First-principles data

[transition-state theory on HSE06-D3(BJ)//r2SCAN+rVV10] amorphous SiO2 film surface with an areal OH density of 4.1/nm², reaction OH* + imidazole → N2C3H3* + H2O, cell footprint 1.45 nm², gas pressure set to 10 Pa (remark: r2SCAN+rVV10 missed its lab check on sticking probabilities; one patch of a glass that a learned potential made; the adsorbed and transition states count from slightly different forms of the surface; the reference surface relaxed to a lower form; the slab has a lower form): log10 of the net rate per site in s⁻¹, ignoring competing reactions (150 °C) = -13.7, log10 of the net rate per site in s⁻¹, ignoring competing reactions (250 °C) = -9.3, log10 of the net rate per site in s⁻¹, ignoring competing reactions (350 °C) = -7.9, log10 of the net rate per site in s⁻¹, ignoring competing reactions (450 °C) = -6.9
[LAK on r2SCAN geometries] InGaZnO4 (amorphous, low density, 5.24 g/cm³), Ga atom (bonded to 5 O; 3.53 Å from the defect) at an O vacancy holding one H (charge -1; as H on metal; the missing O was bonded to 1 Ga and 2 Zn; nearest metals Zn at 1.3 Å, Zn at 1.6 Å, Ga at 1.7 Å, In at 3.1 Å and Zn at 3.5 Å) (remark: such values missed their lab check; a learned potential made the glass; metals trap two of the electrons, and in HSE06 such forms are almost never as stable as charge +1): quadrupole coupling C_Q of ⁷¹Ga = -11.5 MHz
[rev-vdW-DF2] SiHCl2* ⟶ SiHCl* + Cl* dissociation on the mixed Ru/Si-terminated (110) facet of RuSi (CsCl type): Si-Cl distance in the transition state (breaking bond) = 2.83 Å, magnitude of the transition state's imaginary frequency (rigid slab) = 35 cm-1, net Bader charge on the adsorbate in the transition state = -0.15 e, zero-point correction to the forward barrier = -0.03 eV
[RPBE on r2SCAN geometries] Ta atom occupying an Cu site in amorphous Cu50Ta50, averaged over sites (remark: not checked against measurements; a learned potential made the glass; only 1 site gave a value; sites were chosen for an easy hop of the host's atom): barrier to hop into a neighbouring Cu vacancy = 0.59 eV
[RPBE//rev-vdW-DF2] reaction Ti(CH3)2Cp2(g) + 4 SiH3Cl(g) → TiSi2(s) + 2 SiCl2(g) + 6 C2H4(g) + 2 H2(g) (remark: this method missed its lab check, putting depositions too far uphill): electronic reaction energy = 2.23 eV, reaction free energy with each gas at 1 bar (200 °C) = -1.23 eV, reaction free energy with each gas at 1 bar (300 °C) = -1.99 eV, reaction free energy with each gas at 1 bar (400 °C) = -2.73 eV
[DFT-HSE06] diamond cubic Si in #227, migration of the bromine interstitial, path: the lowest for long-range travel, charge +1 (remark: a change of spin could lower the barrier; a rival form or path lies close; the same calculation in r2SCAN missed its lab check): lowest principal value of the saddle's elastic dipole less the ground state's orientation average (positive if it expands the crystal) = -4.4 eV, middle principal value of the saddle's elastic dipole less the ground state's orientation average (positive if it expands the crystal) = 2.6 eV, highest principal value of the saddle's elastic dipole less the ground state's orientation average (positive if it expands the crystal) = 7.7 eV
[PBEsol ΔSCF on r2SCAN+rVV10 geometries] bare CoSi2(111), ending in a Si-Co-Si trilayer, N atom (bonded to 2 C and Hf, and to Si of the surface; one of 3 alike) of intact adsorbed HfCp(NMe2)3, coverage 0.91 per nm² (remark: not checked against measurements): core-level N 1s binding-energy shift (relative to N bonded to 2 C and Hf in gaseous HfCp(NMe2)3, after adding the adsorbate-free surface's work function) = 1.56 eV
[r2SCAN + defect scattering theory] Rh2Si in Pnma, Cl on Rh's site, the 4c Rh site whose nearest neighbor is Si at 2.39 Å (remark: not checked against measurements; another form has nearly the same energy): residual resistivity in the dilute limit (averaged over directions) = 65.2 μΩ cm per at.%, residual resistivity in the dilute limit (along a) = 69.3 μΩ cm per at.%, residual resistivity in the dilute limit (along b) = 73.5 μΩ cm per at.%, residual resistivity in the dilute limit (along c) = 52.9 μΩ cm per at.%
[optB88-vdW//rev-vdW-DF2] atomic C adsorbed on Si-terminated hexagonal MoSi2(10-11) (remark: the same calculation in rev-vdW-DF2 missed its lab check): formation energy (against CH4(g) and H2(g)) = 1.59 eV
[PBEsol ΔSCF on r2SCAN+rVV10 geometries] gaseous triisopropoxyborane (B(OiPr)3), C atom (bonded to 3 H and C; one of 6 alike), free molecule: core-level C 1s binding energy (from the vacuum level, calibrated to one measured line) = 290.32 eV, core-level C 1s binding-energy shift (relative to C bonded to 4 H in gaseous CH4) = -0.52 eV
[PBEsol on r2SCAN geometries] K atom inserted into amorphous TiSi2O6, charge q = +1, average of all cells (remark: not checked against measurements; a learned potential made the glass): barrier to migrate 10 Å from its lowest site = 1.21 eV
[r2SCAN+rVV10] Al-doped polar orthorhombic ZrO2 (Pca2₁) with Al on 6.25% of cation sites and charge-compensating vacancies on 1.56% of O sites, (111) film, -1% biaxial strain, Zr30Al2O63 SQS cell, single domain, axis 1 = long axis, axis 3 ∥ P (fluorite reference) (remark: not checked against measurements; the polar phase is strongly distorted): piezoelectric constant e31 = -0.40 C/m², piezoelectric constant e32 = -2.51 C/m², piezoelectric constant e15 = 0.12 C/m², piezoelectric constant e24 = 1.07 C/m²
[r2SCAN + T-matrix and Boltzmann transport] wurtzite ZnO in #186, Bi_{Zn} center, 1×10²⁰ cm⁻³ of defects in the +1 charge state, neglecting phonon-carrier scattering (remark: this method missed its lab check on dopants that give free carriers; the defect's scattering is probably a little low): lattice thermal conductivity at 300 K (perpendicular to c) = 22.4 W/(m K), lattice thermal conductivity at 300 K (along c) = 25.9 W/(m K)
[ωB97X-D3(BJ)] gaseous IrI⁻, quartet, anion of: iridium monoiodide (remark: a ground state's spin is unsure): zero-point energy = 0.010 eV, harmonic wavenumber = 156 cm-1
[r2SCAN+rVV10] RuCp2 adsorbed on hydroxylated monoclinic HfO2(001), with 7.6 bridging OH per nm², adsorbed as the whole molecule, 0.95 per square nanometre (remark: not checked against measurements): adsorption energy (negative if bound) = -0.75 eV
[r2SCAN+rVV10 with HSE06 band edges] α-GeTe in #160, N_{Te} center, chemical potentials referenced to the elemental phases (remark: not checked against measurements): formation energy with Fermi level in mid gap = 1.26 eV, most stable charge with Fermi level in mid gap = -1 e
[optB88-vdW//rev-vdW-DF2] the reaction SiHOC(CH3)(CHC(CH3)(O))* → SiOC(CH3)(CHC(CH3)(O))* + H* on Cu(111) (remark: not checked against measurements): reaction energy (each species adsorbed separately) = 0.25 eV
[ωB97M-V//ωB97X-D3(BJ)] dissociation of gaseous RuF3(NH2)⁻ into RuF3 and NH2⁻ (remark: not checked against measurements): dissociation energy at 0 K = 5.22 eV
[scalar-relativistic Hartree-Fock] isolated system of one neutral lithium atom and one neutral scandium atom, ΔE = E_pair − ΣE_atom, lowest electronic state identified (remark: not checked against measurements): interaction energy (0.3 Å apart) = 686.5 eV, interaction energy (0.35 Å apart) = 477.7 eV, interaction energy (0.4 Å apart) = 342.1 eV, interaction energy (0.45 Å apart) = 252.4 eV, interaction energy (0.5 Å apart) = 191.5 eV, interaction energy (0.6 Å apart) = 118.8 eV
[transition-state theory on r2SCAN+rVV10] clean W(110) surface, tetrakis(dimethylamido)molybdenum adsorbed on a full inhibitor layer of aniline (bound by aniline → C6H6N* + ½ H2; 2.0 per nm²), less one molecule per cell,, simulation cell cross-section 1.48 nm² (remark: not checked against measurements; with estimated vibrations): Arrhenius activation energy of molecular desorption (250 °C) = 2.99 eV, log10 of the prefactor of molecular desorption in s⁻¹ (250 °C) = 23.1, log10 of the rate constant of molecular desorption in s⁻¹ (150 °C) = -12.5, log10 of the rate constant of molecular desorption in s⁻¹ (250 °C) = -5.7, log10 of the rate constant of molecular desorption in s⁻¹ (350 °C) = -1.1
[rev-vdW-DF2] the reaction Al(N(CH3)2)F* → AlF* + N(CH3)2* on Al/Ni-terminated NiAl(110) (remark: this method missed its lab check): activation barrier from the adsorbed reactant = 1.06 eV
[RPBE ΔSCF on r2SCAN+rVV10 geometries] Ru(0001), with a quarter layer of O in hcp hollows (2×2), C atom (bonded to 3 H and Si; one of 2 alike) of intact adsorbed SiMe2Cl2, coverage 0.99 per nm² (remark: its lab check passed, but had no case like this; at best metastable, as a reacted form is lower): core-level C 1s binding energy (from the Fermi level, calibrated to one measured line) = 284.49 eV
[DFT-r2SCAN] amorphous In-Ga-Zn oxide (In:Ga:Zn = 2:1:2), In atom (bonded to 5 O; 2.87 Å from the defect) at interstitial H (charge +1; as a hydroxyl; nearest metals In at 2.6 Å, Zn at 2.7 Å, In at 2.7 Å, In at 2.7 Å and In at 2.8 Å) (remark: such values missed their lab check, which had only other elements; a learned potential made the glass): quadrupole coupling C_Q of ¹¹⁵In = 278 MHz, field-gradient asymmetry η = 0.14
[DFT-r2SCAN] Pb in #225, four-layer hexagonal inclusion on (111), for the two interfaces together (remark: rough): expansion normal to the fault = 0.06 Å
[CCSD(T)//ωB97X-D3(BJ)] gaseous CHCl2I, name: dichloroiodomethane (remark: not checked against measurements): vertical electron affinity = 0.15 eV, adiabatic electron affinity (the anion is in loosely held pieces) = 1.50 eV
[r2SCAN+rVV10] Ca-doped m-Hf0.25Zr0.75O2 (P21/c), 3.12 cat% Ca, with 1.56% compensating O vacancies, relaxed lattice parameters and positions (zero stress), one Zr24Hf7CaO63 SQS, no configurational averaging (remark: not checked against measurements): Hill bulk modulus = 180 GPa, Hill shear modulus = 91 GPa
[LC-ωPBE-D3(BJ)/SMD//B3LYP-D4 with no outer waters] aqueous conversion of [Fe(C3H4N2)(OH)(H2O)4]⁺ (octahedral, quintet, ligand bound by 1 ring N, protonated at ring N) to [Fe(C3H4N2)(OH)(H2O)2]⁺ (tetrahedral, quintet, ligand bound by 1 ring N, protonated at ring N), balanced by liquid water; ligand, in any protonation state: pyrazole (remark: not checked against measurements): standard Gibbs energy change at 25 °C = 3.2 kJ/mol
[ωB97M(2)//PBE0-D3(BJ)] gas-phase reaction InCl2(NHiPr) → InCl2 + NHiPr (remark: not checked against measurements): bond dissociation enthalpy at 298 K = 272.8 kJ/mol
[RPBE//rev-vdW-DF2] surface reaction ScHCl2(ads) + H(ads) → ScCl2(ads) + H2(ads) on Al/Sc-terminated Al3Sc(111) (remark: this method puts whole depositions too far uphill): reaction energy (each species adsorbed separately) = 0.36 eV
[HSE06 on r2SCAN geometries] BN in #216, intrinsic-type stacking fault on the (111) plane, ε⊥ = +3% (tension positive), energies as enthalpies at the resulting constant normal stress, period 49 Å (remark: not checked against measurements): calculated band gap without the fault = 5.712 eV
[transition-state theory on optB88-vdW//r2SCAN+rVV10] AlN(0001) surface terminated by NH2 on three quarters of the top Al and by NH3 on the remaining quarter, reaction N-H* + Ru(tmm)(CO)3 → N-Ru(CO)3(tmm·H)* (with one of the surface's NH2 pulled off it and onto the Ru in the product's settled form, so that the unit has no bond to the surface; Ru(tmm)(CO)3 = tricarbonyl(trimethylenemethane)ruthenium), cell footprint 1.00 nm², gas pressure set to 10 Pa (remark: r2SCAN+rVV10 missed its lab check on sticking probabilities; a lower path may exist; other bonds change too; the polar slab has an unscreened field; with estimated vibrations): log10 of the rate constant of the reaction from the adsorbed state in s⁻¹ (250 °C) = -8.8
[rev-vdW-DF2] the sublimation In2I6(s) → In2I6(g), molecular crystal, space group P21/c, 2 formula units per primitive cell, hypothetical packing copied from the Ga analogue (remark: this method missed its lab check on differences between like compounds; the real compound may be bridged, and far less volatile): change in zero-point energy on sublimation = -1.4 kJ/mol